Calculated properties

Within PBEsol on r²SCAN+rVV10 geometries, an isolated slab with 4 metal-atom layers built from bulk P21/c ZrO₂ in the (001) orientation (each face losing 2 O per 27 Å² and gaining 2 F for every O lost) (remark: not checked against measurements) is found to have a γ_surf (mean of both faces, relative to the crystal and free HF and H2O at 0 K) of -0.9 J m-2, a relative energy ΔE with the bulk m-phase (P21/c) and isolated HF and H₂O at 0 K as reference states of -382.6 meV per cation, a ΔE_rxn per O exchanged for 2 F (clean-slab reference, HF consumed, H₂O formed, negative if favored) of -2.040 eV and an unsigned vacuum potential jump ΔV_vac between opposite faces of 0.01 eV.
Within r²SCAN+rVV10, a freestanding (001)-oriented nonpolar Pbcn HfO₂ thin film with a thickness of 5 cation layers (indices based on a 4.9 × 5.7 × 5.2 Å unit cell, bare surfaces) (remark: not checked against measurements) is found to have a γ_surf (mean of both faces) of 2.0 J m-2, a relative energy ΔE referenced to monoclinic P21/c bulk of 828.3 meV per cation, an energy of the parent bulk crystal relative to the bulk monoclinic (P21/c) phase of 120.4 meV per cation and an unsigned vacuum potential jump ΔV_vac between opposite faces of 0.00 eV.
Within r²SCAN on r²SCAN+rVV10 geometries, a free-standing (100) slab of polar orthorhombic (Pca21) Hf₀.₅Zr₀.₅O₂ with 12 cation layers ([001] polar axis, Hf and Zr on alternating atomic planes, pristine surfaces) (remark: not checked against measurements) is found to have a γ_surf (mean of both faces) of 1.6 J m-2, a relative energy ΔE referenced to monoclinic P21/c bulk of 268.0 meV per cation, an energy of the parent bulk crystal relative to the bulk monoclinic (P21/c) phase of 54.6 meV per cation and an electron potential energy in vacuum outside the positive polar surface minus that outside the negative one of -0.46 eV.